{"compound": "cassiterite (stannic oxide)", "system": "substitutional Cr on the Sn site (CrSn), net spin moment: 2 μB for charge 0, 3 μB for charge -1", "method": "HISS", "remark": "such barriers missed their lab check, and real ones can be far lower", "electron capture barrier Eb (classical, CCD, initial charge state q = 0) [eV]": 0.44, "non-radiative electron-capture barrier by Marcus theory, starting from charge state 0 [eV]": 0.47, "classical activation energy for hole capture at charge -1, from the CC diagram [eV]": 0.19, "Marcus-theory energy barrier to hole capture, initial charge -1 [eV]": 0.17}
{"compound": "the aqueous oxidation of the Si-H bond of Si(SiH3)2(OH)-H (a cluster model of silicon) by H2O2 with HF", "system": "3 further explicit waters, etchant at 1 mol/L, its parts already together, multistep oxidation", "method": "r²SCAN-D4/SMD//B3LYP-D4", "remark": "this method missed its lab check", "relative Gibbs energy of the pre-reactive complex (25 °C, separated reactants as zero) [kJ mol⁻¹]": 10.9, "ΔG(INT) vs. separated reactants (adduct, 25 °C) [kJ mol⁻¹]": 63.0, "Gibbs energy of the second transition state relative to the separated reactants, H–O forms, Si–H breaks, O–O breaks and 3 H transfers, 25 °C [kJ mol⁻¹]": 63.2, "G_rel of the product complex (25 °C, reference: infinitely separated reactants) [kJ mol⁻¹]": -425.8}
{"compound": "HCO adsorbed on Mo(110) precovered with 6.2 Br per nm²", "system": "1.12 nm² cell", "method": "optB88-vdW//rev-vdW-DF2", "remark": "the same calculation in rev-vdW-DF2 missed its lab check on clean surfaces", "formation energy taking CH4(g), H2O(g) and H2(g) as reference states [eV]": 0.53, "change in adsorption energy relative to the clean surface (positive = weaker binding) [eV]": 0.38}
{"compound": "near-interface carbon interstitial in SiO2/4H-SiC(11-20)", "system": "d = 0.7 Å into a-SiO2 (interface 2), coordination 1 C + 1 O for charge +2 and 1 O + 2 Si for charge -2", "method": "TASK", "remark": "one site in one model; one charge is only metastable; includes a wider rearrangement of the stack; the defect moves or rebonds away from this site; its depth differs with its charge; the same calculation in HSE06 missed its lab check", "-1/-2 CTL referenced to the 4H-SiC VBM [eV]": 3.62}
{"compound": "aqueous cleavage of the Sn-O bond of Sn(CH3)(OH)2-OSn(OH)2CH3 (a cluster model of a tin-oxo resist) by two HF", "system": "3 extra explicit H2O, [preassociated etchant] = 1 M, via initial coordination of the entering group to the metal", "method": "PBE0-D3(BJ)/SMD//B3LYP-D4", "remark": "this method missed its lab check; the metal has fewer neighbors than in many solids, so may react far more easily than its film; the metal may hold too few waters; ωB97M-V's barriers on metals are below measured ones; forms with a further bridge, which can be much lower, were left out", "base-10 logarithm of the per-bond Eyring rate in s⁻¹ at 25 °C and a pre-associated etchant concentration of 1 mol L⁻¹": 7.6}
{"compound": "α-aluminum oxide", "space_group": "R-3c, rhombohedral", "system": "substitutional Zr on the Al site complexed with substitutional Ca on the Al site (ZrAl–CaAl), charge -1, spin 1/2, about C3 symmetry, nucleus: Zr with 6 O at 2.07 to 2.14 Å, part of the defect and with the most spin", "method": "HSE06", "remark": "hardly checked against measurements for such a metal; the orbital term is left out, and may be large; the isotropic part lacks core polarization", "axial hyperfine parameter b of ⁹¹Zr (defined by A∥ = a + 2b) [MHz]": -20.5}
{"compound": "the aqueous cleavage of the Si-O bond of Si(OH)3-OH by H3PO4", "system": "4 further explicit waters, etchant at 1 mol/L, associative path", "method": "ωB97M-V/C-PCM//B3LYP-D4", "remark": "this method missed its lab check", "ΔG(TS3, Si–O cleavage) vs. separated reactants at 25 °C [kJ mol⁻¹]": 42.0, "G_rel of the product complex (25 °C, reference: infinitely separated reactants) [kJ mol⁻¹]": 9.8}
{"compound": "α-cristobalite SiO2(101) with 4.9 single silanols per nm²", "system": "Co atom (in CoHS; bonded to S, and to 2 O of the surface) of the adsorbed product of the step O-Co(C5H5)* + H2S → O-Co(SH)* + CpH (earlier: CoCp2 binds at O-H and loses Cp as CpH), coverage 0.61 per nm²", "method": "PBEsol ΔSCF on r²SCAN+rVV10 geometries", "remark": "not checked against measurements; the product may have lower forms; less sure, as electrons probably drifted into a level that the hole pulls down; about the mean of a spin-split line; functionals disagree widely; less sure for a transition metal in a compound", "Co 2p3/2 core-level shift relative to Co bonded to 7 C in gas-phase CpCo(CO)2 [eV]": -0.11}
{"compound": "Ge(100)-(2×1), with one OH and one H on each dimer, and every OH on the same side of the row", "system": "band of the O-H stretch of OH bonded to Ge (one mode per cell) at the reacting site after the step O-H* + HfCl4 → O-HfCl3* + HCl, 1.3 nm² cell", "method": "r²SCAN+rVV10", "remark": "the product may have lower forms", "harmonic vibrational wavenumber ν̃ [cm^-1]": 3769, "Morse-corrected vibrational frequency [cm^-1]": 3582, "harmonic wavenumber after deuteration (H → D) [cm^-1]": 2744}
{"compound": "the reaction TiBr4* → TiBr3* + Br* on Si-terminated C54-TiSi2(111) precovered with 8.8 CH3 per nm²", "system": "1.36 nm² cell", "method": "harmonic transition-state theory on rev-vdW-DF2", "remark": "this method missed its lab check on clean surfaces' barriers; the surface itself rearranges; the layer rearranges into a higher form than its reference, and a lower one may exist; may include a further rebuilding of the surface; may be too fast, as any rise to the separated fragments isn't counted", "log10(kf/s⁻¹) at 200 °C": -4.1, "log10(kf/s⁻¹) at 300 °C": -1.3, "log10(kf/s⁻¹) at 400 °C": 0.6, "log10(sr) at 300 °C, with sr the reactive sticking coefficient without blocking by the layer": -13.7}
{"compound": "gaseous BMe(NEt2)", "system": "name: (diethylamido)(methyl)boron", "method": "binary-encounter-Bethe (BEB) theory on Hartree-Fock orbitals with an ωB97M-V threshold", "remark": "this method missed its lab check", "peak total electron-impact ionisation cross-section [Å²]": 17.7}
{"compound": "bare AlN(10-10)", "system": "band of the symmetric N-C stretch of CH3 bonded to N (the lower in wavenumber of 2 such; one mode per cell) at the reacting site after the step Hf(NMe2)4 → Hf(NMe2)3* + NMe2*, supercell cross-section 0.9 nm²", "method": "r²SCAN+rVV10", "remark": "the product may have lower forms", "harmonic vibrational wavenumber ν̃ [cm^-1]": 899, "harmonic wavenumber after deuteration (H → D) [cm^-1]": 795}